DFT results

According to PBEsol, Au substituting for Pt (site 1 of 2) in ZrTiPt2Si4 (Pm) (25% Au) has an electronic density of states near the Fermi level (within about 0.4 eV) of 0.420 states/eV per atom.
At the PBEsol level, ordered Sr0.25Ca0.75Mg2 (P3m1) shows an electronic density of states near the Fermi level (within about 0.4 eV) of 0.697 states/eV per atom.
According to r2SCAN+D3(BJ)-ATM, a neutral Ir interstitial in anatase IrO2 (I41/amd) (30-atom cell) has an electronic density of states near the Fermi level (within about 0.4 eV) of 0.421 states/eV per atom.
According to PBE, ordered TiNiGe0.5Si0.5 (Pmn21) has an electronic density of states near the Fermi level (within about 0.4 eV) of 0.504 states/eV per atom.
According to LDA, CrAu7 (Fm-3m) has an electronic density of states near the Fermi level (within about 0.4 eV) of 0.330 states/eV per atom, a spin polarisation of the electronic states near the Fermi level of -0.17 % and a highest spin moment of any atom of 3.744 μB.
According to LDA, Ti2CN (R-3m) (under +1.5% of biaxial strain in the (0001) plane ({111} on the underlying cubic axes)) has an electronic density of states near the Fermi level (within about 0.4 eV) of 0.315 states/eV per atom.
According to PBE, WTi2VO8 (Cmm2) has an electronic density of states near the Fermi level (within about 0.4 eV) of 0.458 states/eV per atom, a spin polarisation of the electronic states near the Fermi level of 51.13 % and a highest spin moment of any atom of 1.355 μB.
At the PBE level, MoCoSi (F-43m) (remark: doubtful: the average over energy may be far from the value at the Fermi level itself, and can even change the other way) shows an electronic density of states near the Fermi level (within about 0.4 eV) of 1.028 states/eV per atom and a spin polarisation of the electronic states near the Fermi level of 36.30 %.
At the LDA level, Hf_Zr in ZrBr3 (P63/mcm) (1 out of 6) shows an electronic density of states near the Fermi level (within about 0.4 eV) of 0.315 states/eV per atom.
According to PBEsol, SrMg2 Laves phase has an electronic density of states near the Fermi level (within about 0.4 eV) of 0.725 states/eV per atom.
At the PBE level, a neutral Ti interstitial in Ti3Ta3Al2C4 (P-3m1) (48-atom cell) shows an electronic density of states near the Fermi level (within about 0.4 eV) of 0.356 states/eV per atom.
According to LDA, Pt substituting for Co (site 1 of 2) in TaWCo6 (P-6m2) (16.7% Pt) has an electronic density of states near the Fermi level (within about 0.4 eV) of 0.869 states/eV per atom, a net spin magnetic moment per cell of 0.001 μB and a highest spin moment of any atom of 0.001 μB.